Compound & Symmetry & Method & Result \\
\hline
MgAg$_2$Zn$_4$ & Cm & r2SCAN meta-GGA & average volume of magnesium atoms by Bader partitioning 6.2 Å³; average volume of silver atoms by Bader partitioning 21.7 Å³; average volume of zinc atoms by Bader partitioning 15.6 Å³ \\
Li$_2$MgZnCl$_6$ & R3 & r2SCAN meta-GGA & energy separation between the two highest valence bands 0.00 eV \\
Cs$_3$SrNp$_2$O$_9$ & P3m1 & r²SCAN+U & saturation magnetisation μ_0M_s 0.044 T \\
Sr2Au3Ga4Sn & P-4m2 & r2SCAN meta-GGA & Re(ε) at 633 nm -8.4; imaginary part of the relative permittivity at 633 nm 21 \\
SrAuSn & C2/m & r2SCAN meta-GGA & L* 78; CIELAB a* (+ red, − green) -3; CIE b* 2; C*$_{ab}$ 4 \\
TaMo2Fe9 & R-3m & r2SCAN meta-GGA & Ta 5d orbital occupancy per atom 4.0; centroid of the occupied Ta 5d PDOS (E$_F$ = 0) -2.68 eV; Mo 4d orbital occupancy per atom 5.4; centroid of the occupied Mo 4d PDOS (E$_F$ = 0) -2.44 eV; Fe 3d orbital occupancy per atom 6.7; centroid of the occupied Fe 3d PDOS (E$_F$ = 0) -2.72 eV \\
Li$_2$HgSnF$_8$ & Cmmm & r2SCAN meta-GGA & electron DOS effective mass 0.68 m0; 300 K effective density of conduction-band states N$_C$ 1.4e+19 cm⁻³; energy offset of the second conduction band from the first 2.33 eV; hole eff. mass 2.7 m0; hole DOS effective mass 8.4 m0; N$_v$ at 300 K 6.1e+20 cm⁻³ \\
La2IrPdGe4 & Amm2 & r2SCAN meta-GGA & La 5d PDOS at E$_F$ (states/eV/La atom) 0.56; La 4f PDOS at E$_F$ (states/eV/La atom) 0.089; Ir 5d PDOS at E$_F$ (states/eV/Ir atom) 0.44; Pd 4d PDOS at E$_F$ (states/eV/Pd atom) 0.31; Ge 4s PDOS at E$_F$ (states/eV/Ge atom) 0.069; Ge 4p PDOS at E$_F$ (states/eV/Ge atom) 0.33 \\
Cr$_3$AlC & Pm$\bar{3}$m & r2SCAN meta-GGA & second-order elastic constant C$_{11}$ 382 GPa; second-order elastic constant C$_{12}$ 49.3 GPa; second-order elastic constant C$_{44}$ 122 GPa \\
C$_{14}$H$_{16}$N$_6$O$_2$ & Cc & r²SCAN+rVV10 & electron DOS effective mass 10 m0; 300 K effective density of conduction-band states N$_C$ 8e+20 cm⁻³; energy offset of the second conduction band from the first 0.00 eV; hole eff. mass 11 m0; hole DOS effective mass 6.0 m0; N$_v$ at 300 K 3.7e+20 cm⁻³ \\
AlB2-type HfB2 & P6/mmm & r2SCAN meta-GGA & optical reflectivity R at 450 nm 52 %; optical reflectivity R at 550 nm 51 %; optical reflectivity R at 633 nm 53 %; optical reflectivity R at 650 nm 54 % \\
Ba$_2$Au$_4$GeSb$_3$ & P$\bar{4}$m2 & r²SCAN+rVV10 & optical reflectivity R at 450 nm 48 %; optical reflectivity R at 550 nm 49 %; optical reflectivity R at 633 nm 46 %; optical reflectivity R at 650 nm 46 % \\
Ba5RhI5 & C2/m & r²SCAN+rVV10 & Ba 5p orbital occupancy per atom 6.0; centroid of the occupied Ba 5p PDOS (E$_F$ = 0) -15.01 eV; Rh 4d orbital occupancy per atom 9.0; centroid of the occupied Rh 4d PDOS (E$_F$ = 0) -2.33 eV; I 5p orbital occupancy per atom 5.7; centroid of the occupied I 5p PDOS (E$_F$ = 0) -5.20 eV \\
Mn3GeN & I4/mcm & r2SCAN meta-GGA & Re(ε) at 633 nm 0.15; imaginary part of the relative permittivity at 633 nm 19 \\
AuTa$_2$Se$_6$ & C2/m & r²SCAN+rVV10 & second-order elastic constant C$_{11}$ 40.3 GPa; second-order elastic constant C$_{12}$ 11.1 GPa; second-order elastic constant C$_{13}$ 18.1 GPa; second-order elastic constant C$_{22}$ 149 GPa; second-order elastic constant C$_{23}$ 28.5 GPa; second-order elastic constant C$_{33}$ 135 GPa \\
CsKUCl$_6$ & P$\bar{3}$1c & r²SCAN+U & average volume of cesium atoms by Bader partitioning 40.4 Å³; average volume of potassium atoms by Bader partitioning 22.1 Å³; average volume of uranium atoms by Bader partitioning 19.1 Å³; average volume of chlorine atoms by Bader partitioning 36.7 Å³ \\